Calculated properties

[HSE06 on r2SCAN geometries] amorphous InGaZnO4 cooled from the melt at 3 K/ps, O atom (bonded to 1 In, 1 Ga and 1 Zn; 2.62 Å from the defect) at an O vacancy (charge +2; the missing O was bonded to 3 In; nearest metals In at 2.3 Å, In at 2.6 Å, In at 2.7 Å, Ga at 2.8 Å and Ga at 3.1 Å) (remark: such values missed their lab check; a learned potential made the glass): oxygen-17 quadrupolar coupling C_Q = 4.81 MHz